W_Ga-F complex near the a-Al2O3/a-InGaZnO4 interface, 0.5 Å from interface 1 on the amorphous InGaZnO4 side
functional: hybrid DFT (HSE06)
remark: one site in one model; shallow levels aren't counted; includes a wider rearrangement of the stack
lowest-formation-energy charge state across the whole amorphous InGaZnO4 band gap: 2 e

γ-TiH (space group P42/mmc), structure optimized with r2SCAN
functional: DFT (r2SCAN)
remark: the lattice has imaginary phonons at 295 K in one or more functionals
⟨vF⟩: 3.38 ×10⁵ m/s

TiTaN2 (space group I41/amd), Ni on Ti's site, an ordered alloy
functional: optB86b-vdW on r2SCAN geometries
remark: not checked against measurements
solution energy of Ni relative to bulk Ni and bulk Ti: 3.71 eV

α-quartz SiO2 (space group P3221), N on O's site next to interstitial Cu, in its lowest form at each charge
functional: DFT (r2SCAN)
remark: not checked against measurements
ε(+/0) − Ev: 2.16 eV
dε(+1/0)/dP, referenced to the VBM: 18 meV/GPa
pressure coefficient of EC − ε(+1/0): 75 meV/GPa

pristine (101) face of TiO2 in the anatase structure, ordered monolayer of the carboxylic acid C11H5F17O2 (R-COOH → RCOO* + H*, R = 1H,1H,2H,2H-perfluorodecyl, H* on a surface anion), surface density 2.58 molecules per nm², 1 in each cell
functional: BEEF-vdW on rev-vdW-DF2 geometries
remark: this kind of calculation missed its lab check; such changes were mostly too negative
work function change upon coating (vacuum level shift, no band bending): -0.51 eV

adsorbed atomic H on Al/Sc-terminated, (111)-oriented Al3Sc predosed with Cl to a coverage of 8.6 × 10¹⁴ atoms/cm², simulation cell of 1.16 nm² in the surface plane
functional: rev-vdW-DF2
remark: this method missed its lab check on clean surfaces
ΔEf (vs. H2(g)): -0.29 eV
ΔE_ads relative to the clean surface (positive = weaker adsorption): 0.14 eV

α-AlF3, substitutional carbon on the fluorine site
functional: DFT (r2SCAN)
nearest-neighbour distance dNN of C (neighbour: Al), charge -2: 1.91 angstrom
magnitude of the C displacement from its lattice site for defect charge -2: 0.67 angstrom
nearest-neighbour distance dNN of C (neighbour: Al), charge -3: 1.97 angstrom
magnitude of the C displacement from its lattice site for defect charge -3: 1.03 angstrom

RuSi (space group Pm-3m), C trapped at a vacancy of Ru, C next to 2 Si and 3 Ru
functional: DFT (r2SCAN)
C vibrational energy ħω (lowest of three modes, frozen host lattice): 57 meV
second-lowest of the three local vibrational mode energies of C (host atoms fixed): 70 meV
energy of the highest of the three local vibrational modes of C in a frozen host lattice: 126 meV

amorphous Al2O3 with 7.2 OH/nm², reaction O-H* + SiHCl3 → O-SiHCl2* + HCl, lateral cell area: 1.11 nm²
functional: HSE06-D3(BJ)//r2SCAN+rVV10
remark: not checked against measurements; one patch of a glass that a learned potential made; other bonds change too; the slab has a lower form
adsorbed-product state energy with respect to the isolated reactants: -1.54 eV
overall reaction energy, separated reactants to separated products: -1.10 eV
desorption energy of the gaseous by-product: 0.44 eV

glassy Al3O3N, reaction Al-N + H2O → Al-OH + H-N of one molecule with one Al-N bond, at one 1.88 Å bond picked for a low product, with the attacked Al bonded to 4 O and 1 N, and the leaving N to 4 Al at angles of 89°, 109° and 110° to the bond
functional: r2SCAN+rVV10
remark: this method missed its lab check on reaction energies; a learned potential made the glass; other bonds change too; the search is unsure in glasses with a metal; the molecule splits at another bond first; the attacked bond doesn't fully break
reaction free energy (25 °C, 1 bar of each gas): -0.69 eV
reaction free energy (400 °C, 1 bar of each gas): -0.03 eV
reaction free energy (900 °C, 1 bar of each gas): 0.82 eV

amorphous HfO2 between Ru(0001) electrodes, O vacancy (2.2 Å into the amorphous HfO2 from the electrode's outer plane; nearest its centre are O at 1.6 Å, Hf at 2.0 Å and O at 2.1 Å) in a stack
functional: PBEsol on r2SCAN geometries
remark: atoms' shifts narrowly missed their lab check; one small model of the interface; the stack has a lower, rebuilt form; includes a wider rearrangement of the stack
initial-state O 1s BE with the defect minus that without it, for one atom 1.6 Å from the defect center: -0.18 eV
initial-state Hf 4f BE with the defect minus that without it, for one atom 2.0 Å from the defect center: 0.23 eV
initial-state O 1s BE with the defect minus that without it, for one atom 2.1 Å from the defect center: 0.46 eV
initial-state Hf 4f BE with the defect minus that without it, for one atom 2.2 Å from the defect center: -0.19 eV
initial-state Ru 3d BE with the defect minus that without it, for one atom 2.2 Å from the defect center: -0.31 eV
initial-state O 1s BE with the defect minus that without it, for one atom 2.6 Å from the defect center: 0.11 eV

the Σ33 (714)[11-2] symmetric tilt grain boundary in bcc Mo
functional: DFT (r2SCAN)
remark: this method missed its lab check
interfacial energy of the grain boundary: 2.231 J/m2
excess volume per area, ΔV/A: 0.30 angstrom

organosilicate glass (SiCOH) with one methyl group to each Si (modelled as Si22C22O33H66), reaction Si-O + HCl → Si-Cl + H-O of one molecule with one Si-O bond, at one 1.61 Å bond picked as typical, with the attacked Si bonded to 3 O and 1 C, and the leaving O to 2 Si at an angle of 149° to the bond
functional: rev-vdW-DF2 on r2SCAN+rVV10 geometries
remark: not checked against measurements; the glass is a bond-switching model
initial-state energy (molecule next to the bond) referenced to the free gas and the bare glass: -0.49 eV

antimonselite (Sb2Se3), substitutional indium on the antimony site, 4c Wyckoff site, 5 Se neighbors, mean distance 2.84 Å
functional: hybrid DFT (HSE06)
remark: a further charge may be stable; a charge may not be stable; a lower state may be missing
lowest stable defect charge state: -2 e

Mo(110) under a methylated silica monolayer that faces it with 4 metal-bound oxygens per Si8O12 cell, simplified model of a low-permittivity dielectric
functional: RPBE+D4
remark: not checked against measurements; an idealized interface; its dispersion energy is unsure
energy gained as the hydroxylated monolayer bonds to the metal and releases H2 (positive if favorable): 1.26 J/m²

gas-phase reaction MoBr4 + SiH4 → MoHBr3 + SiH3Br
functional: r2SCAN-D4//PBE0-D3(BJ)
remark: not checked against measurements; oxidative addition wasn't searched
ΔH‡ (298 K), one step, relative to separated reactants: 92.8 kJ mol⁻¹

dissociation of an isolated HSCH2CH2SH molecule into HSCHCH2SH and H⁻ upon capture of a free electron, parent molecule: 1,2-ethanedithiol
functional: B2GP-PLYP-D3(BJ)//ωB97X-D3(BJ)
remark: not checked against measurements
thermochemical threshold at 0 K: 3.34 eV

Ga1 Sb1, substitutional germanium on the gallium site, 1×10²⁰ cm⁻³ of defects in the +1 charge state, neglecting phonon-carrier scattering
functional: r2SCAN + T-matrix and Boltzmann transport
remark: this method missed its lab check on dopants that give free carriers; the defect's scattering is probably a little low; the change in the bonds probably reaches beyond the atoms calculated
average rate of phonon scattering by defects at 0.5 THz: 0.0026 ns⁻¹
average rate of phonon scattering by defects at 1 THz: 0.051 ns⁻¹
average rate of phonon scattering by defects at 1.5 THz: 2.0 ns⁻¹
average rate of phonon scattering by defects at 2 THz: 6.4 ns⁻¹
average rate of phonon scattering by defects at 3 THz: 0.67 ns⁻¹

the product complex of the gas-phase protolysis RuCp2 + HCl → RuCpCl + CpH, singlet
functional: PBE0-D3(BJ)//ωB97X-D3(BJ)
remark: not checked against measurements
relative enthalpy at 298 K (vs. separated reactants): 45.9 kJ mol⁻¹

amorphous InGaZnO4, O atom (bonded to 1 In, 1 Ga and 1 Zn; 2.77 Å from the defect) at an O vacancy holding one H (charge +1; as H on metal; the missing O was bonded to 1 Ga and 2 Zn; nearest metals Ga at 1.7 Å, Zn at 2.2 Å, Zn at 2.3 Å, Ga at 3.2 Å and Ga at 3.4 Å)
functional: DFT (r2SCAN)
remark: not checked against measurements; a learned potential made the glass; without the cell's charged background, about 0.2 eV higher per unit of positive charge; with the core hole its sign may differ
O 1s XPS binding energy shift (initial-state approximation) referenced to the mean of all O sites in the defect-free film: -0.04 eV
initial-state O 1s core-level shift (CLS) from the same atom's binding energy in the pristine structure: 0.30 eV

wurtzite AlN (space group P63mc), Ge on N's site, charge +2, spin 3/2, about C3v symmetry
functional: hybrid DFT (HSE06)
N↑ − N↓ summed over all Al atoms: 0.65 electrons
N↑ − N↓ summed over all Ge atoms: 1.42 electrons
N↑ − N↓ summed over all N atoms: 0.93 electrons

H at the Mo(110)/Ru(0001) coincidence interface, area per solute 1.05 nm², surface cell ratio 15:16, relative rotation 24.7°, residual Ru strain 3% / 0.9%
functional: RPBE
remark: the same calculation in r2SCAN missed its lab check; an idealized interface, with no sites tried inside the Ru
Rice-Wang embrittlement energy per solute atom, signed negative for embrittlers and positive for cohesion enhancers, solute ending up on the Mo fracture surface: -0.85 eV

perovskite SrTiO3 with 4 La for Sr and 4 Sc for Ti in 8 formula units, one quasi-random cell, stress-free, space group P1, pseudocubic axes a ≤ b ≤ c, single domain at 0 K and fixed strain
functional: r2SCAN+rVV10 with PBEsol's Born charges and ε∞
remark: this method missed its lab check; seems to include a switch that may be irreversible; the cell is polar, so this may be a frozen ferroelectric's response; omits the quantum motion that keeps real SrTiO3 non-polar
effective k value along b over ±1 MV/cm: 95.3
polarisation response to a 1 MV/cm field along b, in the less polarisable sense: 4.26 μC/cm2
charged energy density for a b-axis field of 1 MV/cm with the dielectrically stiffer polarity: 2.04 J/cm³
induced polarization along b at 1 MV/cm for the field polarity with the larger response: 12.44 μC/cm2
ESD at 1 MV/cm along b (softer bias polarity): 4.82 J/cm³

gas-phase reaction Mo(NMe2)4 + SiH4 → MoH(NMe2)3 + SiH3(NMe2)
functional: PBE0-D3(BJ)
remark: not checked against measurements; a ground state's spin is unsure
enthalpy of reaction at 298 K: 36.0 kJ mol⁻¹
reaction entropy at 298 K and 1 bar: 78 J/(mol K)

interstitial In solute atom in hydrogen-containing amorphous silicon nitride (SiN:H, 20% H), averaged over cells with only the lowest-energy site of each counted
functional: PBEsol on r2SCAN geometries
remark: not checked against measurements; the glass is a bond-switching model; the guest binds to a flaw of the glass in some cells
ε(3+/+) − Ev: 0.14 eV
ε(+/0) − Ev: 2.46 eV

the gas-phase ion-pair formation e⁻ + GeCl3(StBu) → GeCl3⁻ + StBu⁺ (rearranged) + e⁻
functional: B2GP-PLYP-D3(BJ)//ωB97X-D3(BJ)
remark: not checked against measurements
thermochemical threshold at 0 K: 5.69 eV

Si4O5N2 on (001)-oriented Si, Si dangling bond (backed by three Si, a model of the Pb1 centre) with N in place of the Si near the interface, depth in Si = 1.1 Å, relative to interface 2
functional: TASK
remark: one site in one model; shallow levels aren't counted
charge state of lowest formation energy over the whole Si band gap: 0.00 e

Co(CH3C(O)CHC(CH2)O)(acac)2 adsorbed on Co/Si-terminated CoSi(100), acac: acetylacetonate
functional: optB88-vdW//rev-vdW-DF2
remark: the same calculation in rev-vdW-DF2 missed its lab check
formation energy relative to Co(s), CH4(g), H2O(g) and H2(g): 12.05 eV

S substitution for Ni at the (111) TB in MnP-type NiSi, areal solute density 1/1.14 nm⁻²
functional: DFT (r2SCAN)
remark: not checked against measurements; the cut leaves faces that lie above the crystal's plain ones
effect of solute on work of separation, per solute atom, Rice-Wang (positive = cohesion-enhancing, negative = embrittling), ground-state solute site on either fracture surface: -3.13 eV
change in ideal work of separation per area, solute in its most stable free-surface site on either side: -0.44 J/m2
surface binding energy of the solute with respect to a substitutional site in bulk NiSi, most stable site on either fracture surface, negative for binding: -4.82 eV

the gas-phase dissociative electron attachment e⁻ + SbOF3 → SbOF2⁻ + F
functional: r2SCAN-D4//ωB97X-D3(BJ)
remark: not checked against measurements
thermochemical threshold at 0 K: -0.10 eV

dissociation of an isolated RhF4 molecule into RhF3 and F⁻ upon capture of a free electron
functional: PBE0-D3(BJ)//ωB97X-D3(BJ)
remark: not checked against measurements
thermochemical threshold at 0 K: -0.49 eV

ordered Hf0.5Zr0.5O2 (space group P-1), boron interstitial defect, chemically ordered alloy, elemental reservoirs (Δμi = 0 for all species)
functional: hybrid DFT (HSE06)
remark: a lower state may be missing; not checked against measurements
defect formation energy at mid-gap: -0.39 eV
q minimizing the formation energy E_f(q) at EF = Eg/2 above the VBM: 3 e
ΔEf(q = +3) with the Fermi energy at the VBM: -8.56 eV
ΔEf(q = +1) with the Fermi energy at the VBM: -0.68 eV
ΔEf(q = 0) with the Fermi energy at the VBM: 4.13 eV
ΔEf(q = -1) with the Fermi energy at the VBM: 8.98 eV